Computed values

We ran transition-state theory on optB88-vdW//r²SCAN+rVV10 on SiH3Cl adsorbed on SiOCH model surface of methylated a-SiO2 (2.8 Si-CH3/nm², 1.4 OH/nm²) (1.45 nm² cell, gas at 10 Pa) (remark: not checked against measurements; one patch of a glass that a learned potential made; the slab may have a lower form) and found that its log10 of the equilibrium fractional coverage by the intact molecule, ignoring reactions (250 °C) is -6.3.